First-principles data

| formula | space group | system | method | lowest Γ-point optical phonon frequency (r2SCAN, negative if imaginary) [cm-1] | r2SCAN frequency of the highest-lying Γ phonon before the LO-TO correction [cm-1] | minimum r2SCAN phonon frequency at cell-doubling zone-boundary points (negative if imaginary) [cm-1] | largest imaginary phonon frequency (r2SCAN, given as negative, 0 if none) [cm-1] | ω_max (r2SCAN) [cm-1] | mean phonon wavenumber at the r²SCAN level [cm-1] |
|---|---|---|---|---|---|---|---|---|---|
| trigonal BaCa9Ir20 | P-3m1 | - | r²SCAN, harmonic | 16 | 254 | 8 | 0 | 256 | 144 |
| RbSc3Hf2N6 | P-3m1 | element: Rb | r²SCAN, harmonic | 50 | 657 | 26 | 0 | 679 | 348 |
| tetragonal tantalum tetratelluride | P4/ncc | - | r²SCAN+rVV10, harmonic | 23 | 185 | 12 | 0 | 187 | 116 |
| tetragonal Ba4Sr12LaAsS16 | I4/m | - | r²SCAN+rVV10, harmonic | 51 | 263 | 31 | 0 | 282 | 152 |